First-principles data

crystal, symmetry, case, experimental value, functional, remark, specific surface energy [J m-2]
CoGa₃, "P4₂/mnm, #136", "(100) surface, thickness t = 9.4 Å", -, PET-OMat-S (machine-learned potential), -, 1.4
zinc metasilicate, "C2/m, #12", "(100) surface, thickness t = 17.6 Å", -, PBEsol+D3(BJ), doubtful: it includes the strain energy of another functional's geometry, 2.1
NbNiSi, F-43m, "(110) surface, 8.0 Å film", -, WC, doubtful: it includes the strain energy of another functional's geometry, 2.2
rock-salt ZrC, Fm-3m, "(001) surface, 4.7 Å film", ZrC (Fm-3m): mean surface energy 0.9 J/m², PET-OMat-S (machine-learned potential), -, 1.6